At the DFT (PBE) level, the Al2CTe (11-20) surface (space group R3m, rhombohedral) (7.2 Å slab) shows an ionization potential of 4.69 eV.
According to r²SCAN+rVV10, the (001) surface of rock-salt PbTe (space group Fm-3m) (16.4 Å film) has a calculated minimum direct band gap of 1.145 eV. When bulk PbTe (rocksalt, Fm-3m) is measured, the smallest direct gap is 0.32 eV (300 K).